Simulation summary

| crystal | symmetry | system | functional | remark | surface energy σ [J/m²] |
|---|---|---|---|---|---|
| W4Mo3 | C2/m | (110) surface, 4.3 Å film | HSEsol | doubtful: it includes the strain energy of another functional's geometry | 3.8 |
| (010) tin sesquiselenide surface | Pnma | 8.0 Å film | DFT-r2SCAN | - | 0.2 |
| La3Cu2Zn | P4/mmm | (110) surface, 7.7 Å film | rev-vdW-DF2 | doubtful: it includes the strain energy of another functional's geometry | 0.9 |
| (100) Ca₃Cu₂Al₇ surface | C2/m | 9.0 Å film | MACE-MPA-0 (machine-learned potential) | - | 0.9 |
| (001) ScZnIn₂ surface | Cmcm | 7.4 Å film | PET-OMat-S (machine-learned potential) | - | 0.7 |
| Hf6GaSb2 | P-62m | (10-10) surface, 13.0 Å film | DFT-r2SCAN | - | 1.7 |
| (101) ordered Sn₀.₅Ge₀.₅Se₂ surface | P-42c | 15.1 Å film | BEEF-vdW | doubtful: it includes the strain energy of another functional's geometry | 0.3 |
| (100) SrAg₂GaSi surface | I4mm | 8.9 Å film | HISS | doubtful: it includes the strain energy of another functional's geometry | 0.9 |
| (101) BaSr₂Fe₂O₆ surface | I4/mmm | 11.3 Å film | rigid-ion Morse (force field) | not the ground state | 1.0 |
| (010) ordered Zr₀.₅Ti₁.₅N surface | Amm2 | 6.9 Å film | DFT (LDA) | doubtful: it includes the strain energy of another functional's geometry | 2.5 |
| (111) Fr₂NbBr₆ surface | Fm-3m | 12.4 Å film | SCAN+rVV10 | doubtful: it includes the strain energy of another functional's geometry | 0.1 |
| (11-20) Au₂GeSb surface | R-3m | 4.0 Å film | SCAN+rVV10 | doubtful: it includes the strain energy of another functional's geometry | 0.9 |
| (10-10) Fe₇Co₂ surface | P-3m1 | 10.3 Å film | DFT-PBEsol | - | 3.0 |
| (11-20) CdZn₃S₂Te₂ surface | P3m1 | 10.3 Å film | DFT (LDA) | doubtful: it includes the strain energy of another functional's geometry | 0.4 |
| (100) Pt₈PdAl₂ surface | C2/m | 13.3 Å film | DFT-HSE06 | doubtful: it includes the strain energy of another functional's geometry | 2.0 |
| (110) ZrTi₃Nb₃ surface | P2₁/m | 7.7 Å film | DFT-HSE06 | doubtful: it includes the strain energy of another functional's geometry | 2.1 |
| (010) RuCoNi surface | Pmm2 | 12.5 Å film | vdW-DF-cx | doubtful: it includes the strain energy of another functional's geometry | 3.3 |
| (111) L12 YTl₃ surface | - | 10.8 Å film | DFT-HSE06 | doubtful: it includes the strain energy of another functional's geometry | 0.6 |
| (11-20) NiSiP₂ surface | P3m1 | 3.4 Å film | DFT-HSE06 | doubtful: it includes the strain energy of another functional's geometry | 0.9 |
| (10-10) CrFe₃Sb₄ surface | P-3m1 | 3.4 Å film | TM | doubtful: it includes the strain energy of another functional's geometry | 1.3 |
| NiPS | P21/c | (010) surface, 8.2 Å film | HSE12s | doubtful: it includes the strain energy of another functional's geometry | 0.3 |
| (11-20) SnGe₄Se₄Te surface | R3m | 4.0 Å film | DFT-PBEsol | - | 0.3 |
| (11-20) SrLaAsS surface | R3m | 6.5 Å film | SCAN | doubtful: it includes the strain energy of another functional's geometry | 1.1 |
| (001) sodium trifluorocuprate surface | Pnma | 8.1 Å film | DFT-r2SCAN | doubtful: the cells may differ in a second way, such as a distortion that only some of them made, so their differences needn't come from the stated change | 0.4 |